According to r²SCAN, cubic SnMoO4 in No. 198 has a shear modulus of 17 GPa and a Young's modulus of 40 GPa.